First-principles data

## amorphous In-Zn mixed oxide with a molar In-to-Zn ratio of 1:5, Zn atom (bonded to 4 O; 3.89 Å from the defect) at an O vacancy holding one H (charge +1; as H on metal; the missing O was bonded to 4 Zn; nearest metals Zn at 1.9 Å, Zn at 2.0 Å, Zn at 2.2 Å, Zn at 2.3 Å and Zn at 2.7 Å)
HSE06 on r2SCAN geometries results
remark: such values missed their lab check; a learned potential made the glass
⁶⁷Zn quadrupole coupling constant (C_Q): 35.3 MHz

## adsorbate-free Cu(111), C atom (bonded to 3 H and As; one of 3 alike) of intact adsorbed AsMe3, at a coverage of 1.14/nm²
PBEsol ΔSCF on r2SCAN+rVV10 geometries results
remark: its lab check passed, but had no case like this; the hole is probably overscreened in this small cell
C 1s core-level binding energy (CLBE, Fermi-level reference, aligned to one measured peak): 284.67 eV

## bare W(110), ordered monolayer of the carboxylic acid C12H22O2 (R-COOH → RCOO* + ½ H2, R = undec-10-enyl)
BEEF-vdW on rev-vdW-DF2 geometries results
remark: this kind of calculation missed its lab check; at one density or more, a carboxylate has bent over, and binds through its carbon too
grafting density σ with minimum energy per molecule (σ = 3.54, 4.04 or 4.72): 4.04 molecules/nm²

## inward transport of atomic nitrogen at the ZrSi2 (021) facet terminated by silicon, with c < a < b, 9.8 nitrogen atoms per square nanometre adsorbed (6 per cell), the most weakly bound one diffusing in from its most stable surface site to its most stable site up to 2.58 Å deep, the others staying on the surface
rev-vdW-DF2 + harmonic transition-state theory results
remark: not checked against measurements; the layer reconstructs the surface, and other reconstructions may be lower
lg(k/s⁻¹) at 200 °C: 8.2
lg(k/s⁻¹) at 300 °C: 9.0
lg(k/s⁻¹) at 400 °C: 9.6

## aqueous-phase hydrolysis of the In-P linkage by H3O⁺ in the In(OH)2(H2O)-PH2 cluster representing InP, 3 additional explicit water molecules, 1 M etchant, hydrolysis
ωB97M-V/SMD//B3LYP-D4 results
remark: this method missed its lab check; the metal has fewer neighbors than in many solids, so may react far more easily than its film; the metal may hold too few waters; ωB97M-V's barriers on metals are below measured ones
continuum solvation component of the Gibbs free energy barrier at 25 °C: -47.5 kJ mol⁻¹
ZPE contribution to ΔG‡ at 25 °C: -21.5 kJ mol⁻¹
thermal enthalpy part of the Gibbs energy barrier at 25 °C: 0.8 kJ mol⁻¹
-TΔS term in the Gibbs free energy barrier at 25 °C: -3.6 kJ mol⁻¹

## amorphous In-Zn mixed oxide with a molar In-to-Zn ratio of 2:1, O atom (bonded to 3 In; to 4 In without the defect; 2.46 Å from the defect) at an O vacancy holding one H (charge -1; as H on metal; the missing O was bonded to 4 In; nearest metals In at 2.0 Å, In at 2.2 Å, In at 2.3 Å, In at 2.6 Å and Zn at 3.5 Å)
r²SCAN results
remark: such values missed their lab check; a learned potential made the glass; it may ionize in a larger cell; metals trap two of the electrons, and in HSE06 such forms are almost never as stable as charge +1
C_Q(¹⁷O): 4.39 MHz
electric field gradient asymmetry parameter: 0.17

## (111)-oriented germanium passivated with one hydrogen atom on each topmost atom, ordered monolayer of the alkyne C10H18 (Ge-H* + R-C≡CH → Ge-CH=CHR*, R = octyl), grafting density 4.81 molecules/nm², 2 per simulation cell
rev-vdW-DF2 results
remark: this kind of calculation missed its lab check
adlayer thickness from the outermost atom of the uncoated surface to that of the adsorbates, disregarding hydrogen: 11.3 Å

## Zr segregant at the Al-terminated Rh(111)/α-Al2O3(0001) coincidence interface, 1 solute per 0.75 nm², 3:1 surface unit cell match, twist angle 30°, Al2O3 strain -2.2% and -2.2%
GGA-PBEsol results
remark: the same calculation in r2SCAN missed its lab check; an idealized interface, with no sites tried inside the Al2O3; the cell's two interfaces act on each other across the thin layer; a lower structure may exist; a lower, rearranged form isn't counted
Rice-Wang embrittlement energy per solute atom, signed negative for embrittlers and positive for cohesion enhancers, solute ending up on the Rh fracture surface: -0.03 eV

## hydroxylated anatase TiO2(001) at a terminal OH coverage of 4.7 nm⁻², surface Ti atom (bonded to 6 O; 1.5 Å below the adsorbate-free surface's top heavy atom) beside intact adsorbed trisilylamine, at a coverage of 0.78/nm²
r2SCAN+rVV10 results
remark: the real surface's full reconstruction is left out
distance from Ti to its nearest bonded O neighbour: 1.81 Å
longest Ti-O bond distance: 2.14 Å

## a-ZrO2/a-Al2O3 interface with a nearby oxygen vacancy, 5.4 Å into the amorphous ZrO2 from interface 1, total charge 0, reaction: the O vacancy + H2 → 2 H on its cations
r2SCAN+rVV10 results
remark: one path at one site in one model; the H2 is bound to the site; a doubtful saddle; no saddle lies above both ends; more than one step, with one saddle converged; not checked against measurements
transition-state energy relative to the isolated neutral site and gas-phase H2: -0.06 eV

## Si(100)-(2×1):H with one H per dimer atom, etch step (*Si)2SiI2 + HI(g) → (*Si)SiI3 + *SiH (HI breaking the Si-Si back bond; once the site has reacted with 1 HI), 1.18 nm² supercell
r2SCAN+rVV10 results
transition-state shift in the cell's outward dipole moment, referenced to the surface before the step: -0.31 e Å
Hirshfeld charge on the reacting I atom at the transition state: -0.21 e
Hirshfeld charge on the reacting H atom at the transition state: -0.06 e
outward dipole moment of the cell with the products adsorbed, relative to the unreacted surface: -0.10 e Å

## HfZrO4 (Pc), Al on Hf's site next to interstitial H, polar orthorhombic phase, Hf and Zr in alternate (001) planes, charge -1, spin 1/2, about C1 symmetry, nucleus: H with 1 O at 0.98 Å and 1 Zr at 2.46 Å, part of the defect, 3.0 Å from the atom with the most spin
HSE results
remark: this charge is never the stable one
¹H A-tensor principal component of least magnitude: 2.23 MHz
middle principal ¹H HFC value by magnitude: 2.52 MHz
¹H A-tensor principal component of greatest magnitude: 7.41 MHz